compound & symmetry & system & functional & remark & result \\
\hline
rs-Al0.67Sc0.33N with 2.08 cation% Mg and 2.08 cation% Si & - & unstressed, disorder represented by a single Al30Sc16SiMgN48 quasirandom cell & LDA & the same calculation in r2SCAN+rVV10 missed its lab check & energy referenced to the wurtzite polymorph 9.1 meV per formula unit \\
vapor-phase ligand metathesis of RhCl3 with SiH(CH3)3 giving RhHCl2 and SiCl(CH3)3 & - & - & PBE0-D3(BJ)//ωB97X-D3(BJ) & not checked against measurements; a ground state's spin is unsure & ΔH‡ (298 K, triplet path, vs. separated reactants) -96.5 kJ mol⁻¹ \\
α-Al2O3(0001) hydroxylated to 15.3 bridging OH/nm² & - & reaction O-H* + Si(OMe)4 → O-Si(OMe)3* + MeOH (first ligand exchange), simulation cell of area 1.37 nm² & r2SCAN+rVV10 & - & highest occupied level of the slab relative to the vacuum level before the reaction -5.57 eV; slab LUMO energy relative to vacuum before the reaction step -0.60 eV; post-reaction HOMO level of the slab relative to E_vac (any gaseous by-product removed) -5.32 eV; energy of the slab's lowest unoccupied state relative to the vacuum level after reaction and removal of any gas-phase product -0.41 eV \\
non-crystalline In-Ga oxide of metal composition In:Ga = 2:1 & - & O atom (bonded to 2 In and 1 Ga; 2.52 Å from the defect) at interstitial H (charge +1; as a hydroxyl; nearest metals Ga at 2.6 Å, In at 2.7 Å, In at 2.8 Å, In at 2.8 Å and Ga at 3.1 Å) & LAK on r2SCAN geometries & such values missed their lab check; a learned potential made the glass & C_Q(¹⁷O) 4.66 MHz \\
NiF2 (110) surface & - & reaction Ni* + 2 F* + Zn(C2H5)2(g) → Ni vacancy + NiF(C2H5)(g) + ZnF(C2H5)(g) at a top Ni atom (originally bonded to 5 F), cell area 1.20 nm² & r2SCAN+rVV10 & this method missed its lab check on which materials etch; another spin state is close in energy & overall reaction energy, normalised to the number of atoms removed 5.48 eV \\
a single Co adatom on Nb(100) & - & - & transition-state theory on r2SCAN+rVV10 & this method missed its lab check on barriers & adatom hop rate per path along the easy diffusion direction at 25 °C 0.00019 s⁻¹; adatom hop rate per path along the easy diffusion direction at 100 °C 0.34 s⁻¹; adatom hop rate per path along the easy diffusion direction at 250 °C 1800 s⁻¹; adatom hop rate per path along the easy diffusion direction at 400 °C 200000 s⁻¹ \\
ZrSiO4 & I41/amd & P on Si's site, charge 0, spin 1/2, about Cs symmetry, nucleus: P with 4 O at 1.52 to 1.55 Å, part of the defect, 3.69 Å from the atom with the most spin & PBEsol on HSE06 geometries & this charge is never the stable one; not a gapped ground state in this method & Voronoi spin population of the atom 0.012 electrons \\
wet-etch step in which HCl in water breaks the Al-As bond of the AlAs cluster model AlCl2(H2O)-AsH2 & - & via initial addition of the incoming ligand to the metal, 1 M etchant as a preformed complex, 3 added explicit waters & PBE0-D3(BJ)/SMD//B3LYP-D4 & this method missed its lab check; includes the metal's uptake of water; the metal may hold too few waters & Gibbs free energy of the reactant complex relative to the separated reactants at 25 °C -3.7 kJ mol⁻¹; TS1 Gibbs energy minus the sum of the isolated reactant Gibbs energies (H transfer, T = 25 °C) 10.5 kJ mol⁻¹; Gibbs energy of the first intermediate relative to the separated reactants, with the bond whole and no new group other than water on the metal, 25 °C -69.2 kJ mol⁻¹; ΔG of TS2 vs. separated reactants (Al–Cl formation, 25 °C) -23.0 kJ mol⁻¹; relative free energy of the bond-intact second intermediate bearing a new non-aqua ligand on the metal (25 °C, sum of isolated reactants set to zero) -50.4 kJ mol⁻¹; Gibbs free energy of the product complex relative to the separated reactants at 25 °C -78.4 kJ mol⁻¹ \\
L12 Al3Sc Σ5 (310)[001] STGB containing Ta substituted for Al & - & 0.95 at/nm² of solute & r2SCAN & not checked against measurements & minimum E_seg with respect to an equivalent bulk Al3Sc site (negative if bound) -1.51 eV \\
Ge diffusion along the coincidence interface of Cu(111) with Ta-terminated WC-type TaN(0001) & - & matched at 4:3 surface cells, rotated by 30°, TaN strained by -0.6% and -0.6% & PBEsol & the same calculation in r2SCAN missed its lab check; an idealized interface & diffusion activation energy along [-101], including any defect formation 1.05 eV; diffusion activation energy along [1-21], including any defect formation 1.05 eV \\
single bismuth adatom on the clean (100) surface of silicon with a p(2×2) buckled-dimer reconstruction & - & adsorption only, no surface reaction & r2SCAN+rVV10 & this method missed its lab check & Eb = E_slab + E_atom − E_slab+atom 2.73 eV \\
the reaction O2* → 2 O* on Ir(111) precovered with 7.8 CO per nm² & - & 1.03 nm² cell & r2SCAN+rVV10//rev-vdW-DF2 & the same calculation in rev-vdW-DF2 missed its lab check on clean surfaces' barriers; any barrier to entering the layer is left out & transition-state energy relative to the gas-phase reactant -1.06 eV \\
non-crystalline Ga-Zn oxide of metal composition Ga:Zn = 1:1 & - & O atom (bonded to 1 Ga and 3 Zn; 3.84 Å from the defect) at interstitial H (charge +1; as a hydroxyl; nearest metals Ga at 2.3 Å, Zn at 2.4 Å, Zn at 2.5 Å, Ga at 2.7 Å and Ga at 2.8 Å) & LAK on r2SCAN geometries & such values missed their lab check; a learned potential made the glass & C_Q(¹⁷O) 3.42 MHz \\
SiH2Cl adsorbed on Si-terminated MnP-type RhSi(011) (axes b < a < c) precovered with 4.4 PF3 per nm² & - & 1.58 nm² cell & r2SCAN+rVV10//rev-vdW-DF2 & the same calculation in rev-vdW-DF2 missed its lab check on clean surfaces; an adsorbed state may be short-lived & coverage-induced change in adsorption energy from the clean surface (positive if weaker) 0.82 eV \\
AlN(0001), with three F for every four top Al atoms & - & Cl atom (bonded to B) of intact adsorbed BCl3, coverage 1.00 per nm² & r2SCAN+rVV10 & the slab has an unscreened polarization field; a bond of the surface opens & bonded Cl–B distance 1.74 Å; z − z(top heavy atom of the adsorbate-free surface) 2.6 Å \\
O-vacancy defect near the interface between HfO2 and GaAs(110) & - & 4.2 Å into amorphous HfO2 from interface 1, the upper GaAs(110) face against HfO2, site bonded to 4 Hf & r2SCAN & one site in one model; one charge is only metastable; the glass itself may hold the carrier; includes a wider rearrangement of the stack; the same calculation in HSE06 missed its lab check & 0/-1 CTL relative to the GaAs VBM 1.09 eV \\
elementary step Si2H6_ad → 2 SiH3_ad on Mo(110) with a Br precoverage of 3.6 × 10¹⁴ atoms/cm² & - & A = 1.12 nm² & harmonic transition-state theory on optB88-vdW//rev-vdW-DF2 & the same calculation in rev-vdW-DF2 missed its lab check on clean surfaces' barriers; an adsorbate has partly split; it may split as it lands; the barrier may be far too high, as the path may not begin at the reactant's lowest pose; only an estimate, as no saddle converged & decadic logarithm of the forward rate coefficient in s⁻¹ at 200 °C 8.8; decadic logarithm of the forward rate coefficient in s⁻¹ at 300 °C 9.5; decadic logarithm of the forward rate coefficient in s⁻¹ at 400 °C 10.0 \\
InGaZnO4 & - & primary O recoil, layered Ga/Zn-ordered structure (b < a < c), PKA bonded to 1 Ga and 3 In, 182-atom supercell at 0 K, recoil along [-0.93 1 -0.13], 51° from aiming at a bonded neighbour, passing 0.7 Å from the O atom 3.3 Å ahead & r2SCAN molecular dynamics & this method missed its lab check in oxides; may be off, as a trajectory didn't conserve energy well & threshold displacement energy for any permanent damage 19.7 eV; threshold displacement energy for Frenkel pair formation (not necessarily involving the struck atom) 19.7 eV \\
bare C54-TiSi2(001) & - & N atom (bonded to C and Ta) of intact adsorbed Ta(NtBu)(NEt2)3, coverage 0.64 per nm² & PBEsol ΔSCF on r2SCAN+rVV10 geometries & not checked against measurements; the thin slab distorts; the surface is metastable, as it has a lower form; partly dissociated, with a bond stretched by over 18%; at best metastable, as a reacted form is lower; a bond of the surface opens & core-level N 1s binding-energy shift (relative to N bonded to C and Ta in gaseous Ta(NtBu)(NEt2)3, after adding the adsorbate-free surface's work function) -0.82 eV \\
Al(C2H5)3_ad → Al(C2H5)2_ad + C2H5_ad on CuAl2(001) (θ phase, Al-terminated, 6.2 preadsorbed C2H5/nm²) & - & A = 1.46 nm² & harmonic transition-state theory on optB88-vdW//rev-vdW-DF2 & the same calculation in rev-vdW-DF2 missed its lab check on clean surfaces' barriers; the surface itself rearranges; the layer has a lower arrangement that the search missed; the layer rearranges into a higher form than its reference, and a lower one may exist; may be too fast, as any rise to the separated fragments isn't counted & decadic logarithm of the forward rate coefficient in s⁻¹ at 200 °C -17.8; decadic logarithm of the forward rate coefficient in s⁻¹ at 300 °C -13.2; decadic logarithm of the forward rate coefficient in s⁻¹ at 400 °C -10.0 \\
the aqueous conversion of [Cd(C3H2O4)2(H2O)3]²⁻ (octahedral, singlet, ligand bound by 3 carboxyl O) to [Cd(C3H2O4)2(H2O)2]²⁻ (trigonal bipyramidal, singlet, ligand bound by 3 carboxyl O) & - & balanced by liquid water; ligand, in any protonation state: malonate & ωB97M-V/SMD//B3LYP-D4 with no outer waters & not checked against measurements & ΔG°(25 °C) 3.2 kJ mol⁻¹ \\
CNC(CH3)NC* + O* → CNC(CH2)NC* + OH* step on the (111) surface of Ni & - & - & rev-vdW-DF2 & not checked against measurements & reaction energy with each species adsorbed separately 0.86 eV \\
the first intermediate in the aqueous cleavage of the Si-O bond of Si(OH)3-OB(OH)3⁻ (a cluster model of borosilicate glass) by F⁻ with NH4⁺ & - & 3 further explicit waters, etchant at 1 mol/L, its parts already together, associative path; at this point: adduct & B3LYP-D4/C-PCM & - & Si–O_LG distance (LG: leaving group) 1.720 Å; new Si–F bond length 1.775 Å; angle subtended at the central atom by the added group and the leaving group 176 ° \\
non-crystalline In-Ga oxide of metal composition In:Ga = 1:5 & - & O atom (bonded to 2 In and 1 Ga; 2.87 Å from the defect) at interstitial H (charge -1; as H on metal; nearest metals Ga at 1.5 Å, Ga at 2.7 Å, Ga at 2.9 Å, In at 3.2 Å and Ga at 3.3 Å) & r2SCAN & such values missed their lab check; a learned potential made the glass; usually not the lowest form at this charge; includes a lasting rearrangement of the glass & C_Q(¹⁷O) 4.72 MHz; asymmetry parameter η of the electric field gradient tensor 0.62 \\